## indium zinc oxide (amorphous, 2 In per 1 Zn), O atom (neighbours Zn at 2.01 Å (which has 4 O), In at 2.11 Å (5 O), In at 2.11 Å (6 O); 2.48 Å from the defect) at an O vacancy holding one H (charge -1; as H on metal; the missing O was bonded to 3 In and 1 Zn; nearest metals Zn at 1.8 Å, In at 1.8 Å, In at 2.2 Å, Zn at 2.9 Å and In at 3.2 Å)
LAK on r2SCAN geometries results
remark: such values missed their lab check; a learned potential made the glass; it may ionize in a larger cell; metals trap two of the electrons, and in HSE06 such forms are almost never as stable as charge +1; the sign means little, as η is near 1
nuclear quadrupole coupling constant C_Q of ¹⁷O: -3.60 MHz
electric field gradient asymmetry parameter: 0.93

## C11b WSi2 with Ru substituted on W sites at the (112)[1-10] symmetric tilt grain boundary, one solute atom per 0.82 nm²
RPBE results
remark: not checked against measurements
impurity segregation energy at the most favourable site with respect to a substitutional lattice site in bulk WSi2 (negative = exothermic): -0.39 eV

## bare Ru(0001), HfI4 adsorbed on a full inhibitor layer of trimethoxy(propyl)silane (bound by Si(nPr)(OMe)3 → SiC6H15O3* + ½ H2; 1.9 per nm²), less one molecule per cell,, 1.57 nm² cell
r2SCAN+rVV10 results
shortest distance from the molecule's Hf to the surface's Ru: 2.61 Å
precursor Hf height above the top non-hydrogen atom of the undisturbed layer: -3.2 Å
sum of the Bader net atomic charges over the adsorbed molecule: -0.08 e

## gaseous RhCp(py), name: (cyclopentadienyl)(pyridine)rhodium
binary-encounter-Bethe (BEB) theory on Hartree-Fock orbitals with an ωB97M-V threshold results
remark: not checked against measurements; Hartree-Fock's electronic state may differ from DFT's
50 eV total electron ionisation (EI) cross-section: 26.1 Å²
70 eV total electron ionisation (EI) cross-section: 27.8 Å²
100 eV total electron ionisation (EI) cross-section: 27.3 Å²
200 eV total electron ionisation (EI) cross-section: 22.1 Å²
500 eV total electron ionisation (EI) cross-section: 13.1 Å²
1000 eV total electron ionisation (EI) cross-section: 8.00 Å²